We ran optB88-vdW on Sc₆TeSe₅ (space group P3m1, no. 156) and found that its theoretical E_gap is 0.00 eV. When lithium bismuthate (space group R3̄, no. 148) is calculated with PBEsol, the effective mass of electrons is 0.36 m0. We ran PBEsol on BFO (space group R3c, no. 161) (remark: not the ground state) and found that its theoretical density is 9.022 g/cc, its mean distance to the closest neighbouring atom is 2.030 Å, its a-axis lattice constant is 5.460 Å, its lattice constant c is 13.38 Å and its average nearest-neighbor distance at the 6-coordinate Bi site is 2.403 Å. As measured, BiFeO3 (R3c) has a density of 8.38 g/cm³ (bulk) and a = 5.571, c = 13.872 Å (R3c, ceramic, 298 K, XRD Rietveld refinement). When In₃PAs₂ (space group P3m1, no. 156) is calculated with PBEsol, the theoretical density is 5.335 g/cc, the mean distance to the closest neighbouring atom is 2.590 Å, the a-axis lattice constant is 4.255 Å, the lattice constant c is 10.43 Å and the average nearest-neighbor distance at the 4-coordinate In site is 2.606 Å. We ran PET-MAD-S 1.6 (machine-learned potential) on Cd₂BaPAs (space group P4mm, no. 99) and found that its E_f is -0.65 eV atom⁻¹. When NbAsI (space group P6̄m2, no. 187) is calculated with PBE (remark: doubtful), the density of electronic states g(E) within roughly 0.2 eV on either side of the Fermi level is 0.468 states/eV per atom. We ran r2SCAN on InBAs2 (space group P-4m2) (remark: without LO-TO splitting) and found that its top zone-centre optical mode is 582 cm⁻¹. We ran PBE on Co2NiSi6 (space group I4/mmm) (+1% uniaxial strain along [110]) and found that its avg. transverse strain ε_T is -0.373 %. When an isolated sheet of SnVS₄ (biaxial strain ε_∥ = +1.5%) is calculated with PBE, the net magnetization is 0.13 μ_B/atom. We ran LAK on NbVC₂ (space group R3̄m, no. 166) and found that its theoretical E_gap is 0.00 eV. When In₅CuO₈ (space group F4̄3m, no. 216) is calculated with PBE, the mean atomic volume is 13.8 A^3/atom. When Sc3InN4 (space group C2/m) (C2/m order with 38% unlike pairs) is calculated with PBEsol, the mean atomic volume is 11.6 A^3/atom.